Simulation summary

parallel heterobilayer of MgCl2 on HfS2 in the stacking midway between AbC AbC and AbC BcA, stacking sequence read from the bottom up, capital letters denote anions, lattice-matched by strain
functional: optB86b-vdW
remark: not checked against measurements
interlayer sliding energy measured from the AbC AbC registry: 14.95 meV per unit cell
vertical distance between the nearest atomic planes of adjacent layers: 3.177 Å
electrostatic potential of the top vacuum region relative to the bottom one: 88.4 mV

parallel bilayer of GeI2 in AbC CaB stacking, site order: bottom to top, uppercase = anion
functional: r²SCAN+rVV10
remark: not checked against measurements
interlayer sliding energy measured from the AbC AbC registry: 72.22 meV per unit cell
vertical distance between the nearest atomic planes of adjacent layers: 4.127 Å